At the r²SCAN level, CaEu2Ag3Pb3 (space group P-6m2) shows a shortest Ag–Pb bond length of 2.85 Å, a shortest Ca–Pb bond length of 3.30 Å and a shortest Eu–Ag bond length of 3.32 Å. At the r²SCAN level, Ba(AsF3)(AsF6)2 (space group P212121) shows a shortest As–F bond length of 1.70 Å and a shortest Ba–F bond length of 2.70 Å. According to r²SCAN, La3Mg2Ga9 (space group Immm) has a smallest gallium–gallium separation d_min of 2.61 Å, a shortest Mg–Ga bond length of 2.74 Å and a shortest La–Ga bond length of 3.21 Å. According to r²SCAN, K2YbNb6Cl18 (space group R-3) has a shortest Nb–Cl bond length of 2.46 Å, a shortest Yb–Cl bond length of 2.72 Å and a shortest K–Cl bond length of 3.43 Å. According to r²SCAN, Sc3Pd5In (space group P63/mcm) has a shortest Sc–Pd bond length of 2.59 Å, a smallest indium–indium separation d_min of 2.82 Å and a smallest palladium–palladium separation d_min of 2.82 Å. At the r2SCAN+rVV10 level, AgTeCl5 (space group Cc) shows a shortest Te–Cl bond length of 2.33 Å and a shortest Ag–Cl bond length of 2.49 Å. According to r2SCAN+U, K3Sc3MoO8 (space group C2/m) has a shortest Mo–O bond length of 2.04 Å, a shortest Sc–O bond length of 2.12 Å and a shortest K–O bond length of 2.71 Å. According to r²SCAN, MgZnMo2N4 (space group P-3m1) has a shortest Mo–N bond length of 2.11 Å, a shortest Mg–N bond length of 2.18 Å and a shortest Zn–N bond length of 2.19 Å. According to r2SCAN+U, KSrPuCl6 (space group P-31c) has a shortest Pu–Cl bond length of 2.74 Å, a shortest Sr–Cl bond length of 2.90 Å and a shortest K–Cl bond length of 3.17 Å. According to r²SCAN, Y2Sn5 (space group Pmmn) has a smallest tin–tin separation d_min of 2.89 Å and a shortest Y–Sn bond length of 3.16 Å. According to r²SCAN, RbKHgO2 (space group I4mm) has a shortest Hg–O bond length of 1.97 Å, a shortest K–O bond length of 2.70 Å and a shortest Rb–O bond length of 2.72 Å. According to r2SCAN+rVV10, RbLaI4 (space group C2/c) has a shortest La–I bond length of 3.09 Å and a shortest Rb–I bond length of 3.60 Å. At the r²SCAN level, Na4GaRh3S8 (space group R-3m) shows a shortest Rh–S bond length of 2.40 Å, a shortest Ga–S bond length of 2.46 Å and a shortest Na–S bond length of 2.80 Å. At the r²SCAN level, ScZr3Rh4 (space group Pmmm) shows a shortest Zr–Rh bond length of 2.81 Å and a shortest Sc–Rh bond length of 2.83 Å. At the r²SCAN level, Rb3KBi2O5 (space group Cm) shows a shortest Bi–O bond length of 2.02 Å, a shortest K–O bond length of 2.63 Å and a shortest Rb–O bond length of 2.75 Å. According to r²SCAN, La2YFeSn (space group P4/mmm) has a shortest La–Fe bond length of 2.52 Å, a shortest Y–Fe bond length of 2.72 Å and a shortest Y–Sn bond length of 3.56 Å. According to r2SCAN+rVV10, Cs2Na2CeS4 (space group C2/m) has a shortest Na–S bond length of 2.63 Å, a shortest Ce–S bond length of 2.75 Å and a shortest Cs–S bond length of 3.47 Å. At the r2SCAN+rVV10 level, Fr4H3F (space group Pm-3m) shows a shortest Fr–F bond length of 3.14 Å and a shortest Fr–H bond length of 3.14 Å. According to r2SCAN+U, Na2FeH2F8 (space group C2/m) has a shortest H–F bond length of 0.98 Å, a shortest Fe–F bond length of 1.79 Å and a shortest Na–F bond length of 2.33 Å. At the r²SCAN level, Ba6MgGa (space group I4/mmm) shows a shortest Ba–Ga bond length of 3.63 Å, a shortest Ba–Mg bond length of 3.63 Å and a smallest barium–barium separation d_min of 4.11 Å. At the r²SCAN level, Ti5Fe4Ag (space group P4/mmm) shows a shortest Ti–Fe bond length of 2.53 Å and a shortest Ti–Ag bond length of 2.90 Å. According to r2SCAN+rVV10, vendidaite (Al2(SO4)(OH)3Cl·6H2O) has a shortest H–O bond length of 0.96 Å, a shortest S–O bond length of 1.48 Å, a shortest Al–O bond length of 1.85 Å and a shortest H–Cl bond length of 2.04 Å. According to r²SCAN, Ag4Si (space group P-421c) has a shortest Ag–Si bond length of 2.54 Å. At the r2SCAN+rVV10 level, C15H26Br2N2Zn (space group P1) shows a shortest H–C bond length of 1.09 Å, a shortest N–C bond length of 1.49 Å, a shortest N–Zn bond length of 2.06 Å and a shortest Zn–Br bond length of 2.36 Å. According to r2SCAN+rVV10, NaSrPuCl6 (space group P-31c) has a shortest Pu–Cl bond length of 2.72 Å, a shortest Na–Cl bond length of 2.76 Å and a shortest Sr–Cl bond length of 2.90 Å. At the r²SCAN level, ZnB2S4O16 (space group P21/c) shows a shortest S–O bond length of 1.42 Å, a shortest B–O bond length of 1.45 Å and a shortest Zn–O bond length of 2.01 Å. At the r²SCAN level, Ni2Pt4Cu3 (space group C2/m) shows a shortest Ni–Cu bond length of 2.59 Å, a shortest Pt–Cu bond length of 2.59 Å and a shortest Ni–Pt bond length of 2.60 Å. At the r²SCAN level, PuBe13 (space group Fm-3c) shows a smallest beryllium–beryllium separation d_min of 2.15 Å and a shortest Pu–Be bond length of 3.01 Å. According to r²SCAN, K2Dy(CO3)(PO4) (space group P21/m) has a shortest C–O bond length of 1.25 Å, a shortest P–O bond length of 1.54 Å, a shortest Dy–O bond length of 2.25 Å and a shortest K–O bond length of 2.59 Å. At the r2SCAN+rVV10 level, CdSe (space group P42/mnm) shows a shortest Cd–Se bond length of 2.62 Å. At the r2SCAN+rVV10 level, Cu2(OH)3Cl (space group P21/m) shows a shortest O–H bond length of 0.97 Å, a shortest Cu–O bond length of 1.91 Å and a shortest H–Cl bond length of 2.24 Å. At the r2SCAN+U level, Na2Ba6Mn2Ru2O17 (space group P63/mmc) shows a shortest Mn–O bond length of 1.67 Å, a shortest Ru–O bond length of 1.88 Å, a shortest Na–O bond length of 2.24 Å and a shortest Ba–O bond length of 2.62 Å.